DFT results

[PBEsol] ScInGaN3 in #156: C13 = 100.6 GPa, C33 = 397.2 GPa, C44 = 94.40 GPa, Hill-averaged Poisson ratio = 0.280, longitudinal sound velocity v_l (polycrystalline) = 7.102 km s⁻¹, transverse sound velocity v_t of the polycrystalline aggregate = 3.928 km s⁻¹
[PBEsol] TiPd2Sn in #139: C13 = 161.3 GPa, C33 = 195.6 GPa, C44 = 70.58 GPa, intraband plasma frequency ω_p (isotropic average) = 2.849 eV, ħω_p,ab = 2.856 eV, Drude plasma energy ħω_p along the c axis = 2.835 eV
[r²SCAN] CdAlPSe in #160: C13 = 42.86 GPa, C33 = 142.3 GPa, C44 = 26.18 GPa, Hill-averaged Poisson ratio = 0.305, longitudinal sound velocity v_l (polycrystalline) = 5.064 km s⁻¹, transverse sound velocity v_t of the polycrystalline aggregate = 2.681 km s⁻¹
[r2SCAN+D3(BJ)] VZrS3Te in P3m1: C13 = 7.68 GPa, C33 = 37.19 GPa, C44 = 4.70 GPa, largest atomic spin magnetic moment = 1.443 Bohr magnetons, Hill-averaged Poisson ratio = 0.326
[PBEsol] KAlS2 in #166: C13 = 28.40 GPa, C33 = 114.8 GPa, C44 = 32.83 GPa, Hill-averaged Poisson ratio = 0.250, longitudinal sound velocity v_l (polycrystalline) = 6.312 km s⁻¹, transverse sound velocity v_t of the polycrystalline aggregate = 3.645 km s⁻¹
[PBEsol] Ru2AgNi in #99: C13 = 174.7 GPa, C33 = 278.3 GPa, C44 = 115.7 GPa, intraband plasma frequency ω_p (isotropic average) = 5.795 eV, ħω_p,ab = 6.367 eV, Drude plasma energy ħω_p along the c axis = 4.433 eV
[BEEF-vdW] Cs2TeN2 in #166: C13 = 5.21 GPa, C33 = 25.83 GPa, C44 = 5.87 GPa, Hill-averaged Poisson ratio = 0.261, longitudinal sound velocity v_l (polycrystalline) = 2.280 km s⁻¹, transverse sound velocity v_t of the polycrystalline aggregate = 1.296 km s⁻¹
[r²SCAN] IrRh in P-6m2: C13 = 224.5 GPa, C33 = 552.6 GPa, C44 = 89.28 GPa, Hill-averaged Poisson ratio = 0.324, longitudinal sound velocity v_l (polycrystalline) = 5.382 km s⁻¹, transverse sound velocity v_t of the polycrystalline aggregate = 2.744 km s⁻¹